Simulation summary

Calculations on the ruthenium platinum palladium silicide RuPtPdSi$_3$ in P4mm with DFT (PBEsol) yield an enthalpy of formation of -0.41 eV per atom.